Simulation summary

Crystal, Symmetry, System, Method, Remark, Result
trigermanium tetranitride, "P31c, #159", "(101̄0) surface plane, terminated by 2 Ge, with N beneath and, on the other side, Ge-terminated, with Ge and 2 N beneath", r2SCAN, -, mean surface energy γ 2.07 J/m^2; half the trace of the mean surface stress tensor (tensile positive) -1.1 N/m
Cd₂Zn₂TeSe₃, "C2, #5", "neutral point defect V_Zn, Zn-rich", r2SCAN+rVV10, -, E_f 3.3 eV
alpha-GeTe, R3m, interstitial Cl, r2SCAN+rVV10 with HSE06 band edges, -, number of singly occupied orbitals in the +1 charge state 0.00; number of singly occupied orbitals in the 0 charge state 1; number of singly occupied orbitals in the -1 charge state 0.00
Sr₃Ir₄Sn₄, "I4̄3m, #217", "(211) surface plane, Sn-terminated, with 2 Sn beneath and, on the other side, SrIrSn-terminated, with 2 Ir beneath", r2SCAN, -, mean surface energy γ 1.12 J/m^2; half the trace of the mean surface stress tensor (tensile positive) 1.3 N/m
Ni₂Si₀.₇₅Fe₀.₂₅O₄, "Fd3̄m, #227", chemically disordered alloy, r2SCAN+U, -, average sphere-integrated spin moment magnitude per Ni atom 1.61 Bohr magnetons; average sphere-integrated spin moment magnitude per Fe atom 3.71 Bohr magnetons; average sphere-integrated spin moment magnitude per O atom 0.10 Bohr magnetons
β-gallium sesquioxide, -, nearest-neighbor C_O–Hᵢ pair, r2SCAN, -, transition level ε(+3/+1) measured from the VBM 1.37 eV; transition level ε(+1/-1) measured from the VBM 1.68 eV
Cu₂ZnGeSe₂S₂, "Pmn2₁, #31", point defect V_Ge, r2SCAN with HSE06 band edges, -, number of singly occupied orbitals in the -1 charge state 3; number of singly occupied orbitals in the -2 charge state 0.00; number of singly occupied orbitals in the -3 charge state 1
hafnium zirconate, "Pc, #7", "nearest-neighbor Ti_Hf–Y_Hf pair, an ordered alloy", r2SCAN, the host may rearrange around Ti_Hf–Y_Hf(+1), transition level ε(+1/0) measured from the VBM -0.07 eV
nowackiite (Cu₆Zn₃As₄S₁₂), -, "(011̄2) surface plane, CuS-terminated, with CuS and Zn beneath, from the bulk band edges", HSE06, -, electron affinity (EA) 3.9 eV
carborundum, -, "N interstitial migration, 4H, q = -1", r2SCAN, this method missed its lab check, migration energy within the (0 0 1) plane 2.48 eV
MgCd₂ZnO₄, "Imma, #74", point defect Al_Zn, r2SCAN with HSE06 band edges, further charges may be stable, transition level ε(+1/0) measured from the VBM 1.92 eV; donor ionization energy (+1/0) 0.01 eV
monoclinic bismuth scandium oxide, -, "(110) surface plane, terminated by a half-occupied layer of Sc, with O beneath", r2SCAN, -, displacement of surface scandium atoms away from the middle of the slab -0.33 Å